r2SCAN+U shifted to the HSE06 gap run on cebaite-(Ce) (Ba₃Ce₂(CO₃)₅F₂) finished: long-wavelength limit of the optical refractive index n_∞ = 1.66, electronic dielectric constant = 2.75, n(589 nm) = 1.67, zero-frequency electronic birefringence Δn(0) = 0.126, birefringence at 589 nm = 0.131, Abbe number V_d = 80 [experiment: refractive index 1.735 (cebaite-(Ce), monoclinic, at 589 nm, middle principal value)]
r2SCAN shifted to the HSE06 gap run on Ba₂SrO₃ [Fddd] finished: long-wavelength limit of the optical refractive index n_∞ = 1.90, electronic dielectric constant = 3.60, n(589 nm) = 1.94, zero-frequency electronic birefringence Δn(0) = 0.002, birefringence at 589 nm = 0.002, Abbe number V_d = 29
r2SCAN shifted to the HSE06 gap with spin–orbit coupling run on W2SeS3 [P-6m2] finished: long-wavelength limit of the optical refractive index n_∞ = 3.37, electronic dielectric constant = 11.3, n(589 nm) = 4.00, zero-frequency electronic birefringence Δn(0) = 0.718, birefringence at 589 nm = 1.282, lowest photon energy with direct absorption coefficient α_dir ≥ 1 μm⁻¹ = 1.86 eV
r2SCAN+rVV10 shifted to the HSE06 gap run on C₃H₄Cl₂N₄O₄ [Cc] finished: long-wavelength limit of the optical refractive index n_∞ = 1.75, electronic dielectric constant = 3.08, n(589 nm) = 1.80, zero-frequency electronic birefringence Δn(0) = 0.132, birefringence at 589 nm = 0.144, Abbe number V_d = 22